First-principles data

Within HSE06, a random solid solution of BaSrO (Ba content 24.6%) [#225] is found to have a calculated fundamental gap including spin–orbit effects of 4.15 eV.
Within r2SCAN with HSE06 band edges, F_S in CuAu-ordered CuAlS2 (defect formation energy minimized over growth conditions) is found to have a formation energy with the Fermi level at midgap of 2.21 eV.
a (10-1)-oriented Ag2ZnSiO4 surface [#7] (outermost layer O, subsurface 2 O and, on the other side, outermost layer O, subsurface Ag2ZnSi) was studied in r2SCAN, where its mean surface energy γ equals 0.82 J m⁻² and its mean tensile surface stress averaged over in-plane directions equals 1.6 N/m.
a (101)-oriented HfTi2Pt4Sb4 surface [#121] (outermost layer Pt, subsurface Sb, from the bulk band edges) was studied in r2SCAN, where its ionization potential (IP) equals 4.79 eV.
A random solid solution of Y1.5Sc4.5WO12 [#148] was studied in r2SCAN, where its E_mix equals 11.2 meV/atom, its alloy interaction parameter equals 0.190 eV per shared site, its ρ equals 5.23 g/cm³ and its excess volume relative to Vegard's law equals 0.4 %.
Within r2SCAN with HSE06 band edges, Ga_Ag in AgGaSiS4 [#82] (defect formation energy minimized over growth conditions) is found to have a formation energy in the -4 charge state with the Fermi level at the valence band maximum of 15.54 eV.
A neutral Hg vacancy in HgP2 [P63/mmc] (Hg-rich) was studied in r2SCAN+rVV10, where its formation energy before relaxation equals 0.47 eV and its change in net magnetic moment equals 0.0 μB.
Pd and S on each other's sites in Pd3S [Cmcm] (charge: 0) was studied in r2SCAN (remark: ends as another defect, in which an exchanged atom lies far from the site that it was given), where its ΔE for site exchange of a nearby atom pair equals 2.15 eV.
Ga_Sb in GaSb was studied in HSE06, where its total magnetic moment in charge state -2 equals 0 μB.
Within HSE06, Al_Si in BaSiF6 [#166] (remark: further charges may be stable) is found to have a transition level ε(0/−1) measured from the VBM of 1.09 eV and a transition level ε(0/−1) measured down from the CBM of 9.07 eV.
Hf_i in Li2HfO3 [#15] was studied in HSE06 (remark: further charges may be stable), where its transition level ε(−1/−2) measured from the VBM equals 5.79 eV and its transition level ε(−1/−2) measured down from the CBM equals 0.22 eV.
O_P in Au3SnP7 [#11] (Wyckoff position 4f (0.28, 0.09, 0.2)) was studied in r2SCAN with HSE06 band edges, where its transition level ε(+1/−1) measured from the VBM equals 0.26 eV and its transition level ε(+1/−1) measured down from the CBM equals 0.21 eV.
Si on B's site in Al3BC3 [P63cm] (site 4b at 1/3 2/3 0.26) was studied in r2SCAN with HSE06 band edges (remark: further charges may be stable), where its transition level ε(+1/−1) measured from the VBM equals 1.15 eV, its transition level ε(+1/−1) measured down from the CBM equals 1.43 eV, its transition level ε(−1/−2) measured from the VBM equals 2.22 eV, its transition level ε(−1/−2) measured down from the CBM equals 0.35 eV, its transition level ε(−2/−3) measured from the VBM equals 2.26 eV and its transition level ε(−2/−3) measured down from the CBM equals 0.31 eV.
The F_O–V_O center in alpha-quartz SiO2 was studied in r2SCAN, where its pairing energy for (F_O-V_O)^+1 from F_O^+1 + V_O^0 (isolated defects minus complex) equals 0.23 eV and its pairing energy for (F_O-V_O)^-1 from F_O^-1 + V_O^0 (isolated defects minus complex) equals 0.21 eV.
Within HSE06, the Al_Si–Ti_Hf center in HfSiO4 [#141] is found to have a pairing energy for (Al_Si-Ti_Hf)^+2 from Al_Si^+1 + Ti_Hf^+1 (isolated defects minus complex) of 0.35 eV, a pairing energy for (Al_Si-Ti_Hf)^+1 from Al_Si^+1 + Ti_Hf^0 (isolated defects minus complex) of 0.35 eV, a pairing energy for (Al_Si-Ti_Hf)^0 from Al_Si^0 + Ti_Hf^0 (isolated defects minus complex) of 0.24 eV, a pairing energy for (Al_Si-Ti_Hf)^-1 from Al_Si^-1 + Ti_Hf^0 (isolated defects minus complex) of 0.19 eV, a pairing energy for (Al_Si-Ti_Hf)^-2 from Al_Si^-1 + Ti_Hf^-1 (isolated defects minus complex) of -0.35 eV and a pairing energy for (Al_Si-Ti_Hf)^-3 from Al_Si^-1 + Ti_Hf^-2 (isolated defects minus complex) of -0.75 eV.
a (110)-oriented Hg2BeTe3 surface [#36] (outermost layer Te, subsurface HgBeTe) was studied in r2SCAN+rVV10, where its Δz of surface Te (positive away from the slab center) equals 0.11 Å.
Within HSE06, the (010) surface of Al3BN4 [Cm] (ending in Al3BN4 over Al3BN4, from the bulk band edges) is found to have an ionization potential (IP) of 6.15 eV.
Within r2SCAN with HSE06 band edges, V_Ge in zinc-blende GeSi is found to have a transition level ε(−1/−2) measured from the VBM of 0.59 eV and a transition level ε(−1/−2) measured down from the CBM of 0.51 eV.
Within r2SCAN+rVV10, neutral V_O in In(TeO3)Cl [#14] (4e (0.18, 0.55, 0.75), O-rich environment) is found to have a ΔE_f of 3.28 eV.
Co_Mg in CaMg3GeN4 [#8] (2a position, fractional coordinates 0.34, 0, 0.54, equilibrated with the crystal's decomposition phases) was studied in r2SCAN with HSE06 band edges (remark: further charges may be stable), where its formation energy with the Fermi level at midgap equals 1.07 eV.
Within r2SCAN+rVV10 with HSE06 band edges, Nd on Mg's site in Mg2Sn2As3P [C2] (in the growth that favours it most) is found to have a formation energy with the Fermi level at midgap of 1.80 eV.
Within r2SCAN with HSE06 band edges, Cr_Sc in Ba2ScO3F [#107] is found to have a ZPL energy for electron capture by the +1 charge state of 2.94 eV, a structural relaxation energy after a defect of charge +1 captures an electron of 1.31 eV, an average phonon energy for electron capture in charge state +1 of 69 meV, a Huang–Rhys factor (lower bound) for electron capture in the +1 charge state of 18.9, a configuration-coordinate crossing-point barrier for electron capture by the +1 charge state of 0.51 eV and a luminescence band maximum for radiative capture of an electron by the defect with charge +1 of 1.63 eV.
N_O in BaTi2O5 [#62] (4c position, (x, y, z) = (0.33, 0.25, 0.07)) was studied in r2SCAN with HSE06 band edges (remark: further charges may be stable), where its unpaired electron count at charge +3 equals 0.00, its unpaired electron count at charge +1 equals 0.00, its unpaired electron count at charge 0 equals 1 and its unpaired electron count at charge -1 equals 0.00.
N_O in tetragonal Ba2YTaO6 (4e Wyckoff site, (x, y, z) = (0, 0, 0.26)) was studied in HSE06, where its transition level ε(+3/+2) measured from the VBM equals 0.96 eV, its transition level ε(+3/+2) measured down from the CBM equals 4.10 eV, its transition level ε(+2/0) measured from the VBM equals 1.71 eV, its transition level ε(+2/0) measured down from the CBM equals 3.35 eV, its transition level ε(0/−1) measured from the VBM equals 1.94 eV and its transition level ε(0/−1) measured down from the CBM equals 3.12 eV.
The (101) surface of SrPtAuSn2 [P4/nmm] (ending in AuSn over PtSn) was studied in r2SCAN, where its work function φ equals 4.55 eV.
Li_Cd in Cd7ZnTe8 [#216] (24g (0.0, 0.25, 0.25)) was studied in HSE06, where its transition level ε(0/−1) measured from the VBM equals 0.08 eV and its transition level ε(0/−1) measured down from the CBM equals 1.53 eV.
Within RPA+ on HSE06's orbitals, diffusion of interstitial B in AlAs (charge state -1) is found to have a barrier to long-range migration in 3D of 0.41 eV.
SnPO3F [#14] was studied in HSE06, where its calculated monolayer band gap equals 5.01 eV.
Within HSE06, the Nb_Mo–V_Mo center in 2H-MoS2 (remark: another spin is within 0.1 eV) is found to have a total magnetic moment in charge state 0 of 1 μB and a total magnetic moment in charge state -1 of 0 μB.
The Cu–Lu exchange defect in Lu2Cu2O5 [#33] (charge: 0) was studied in r2SCAN, where its ΔE for site exchange of a nearby atom pair equals 1.81 eV.
Interstitial Ba in BaThBr6 [Pmma] was studied in r2SCAN+rVV10 with HSE06 band edges (remark: further charges may be stable), where its PL FWHM (300 K, hole capture, initial charge +1) equals 0.41 eV.
Within r2SCAN, Ba3SiO5 [#140] is found to have a formation energy of -3.16 eV/atom.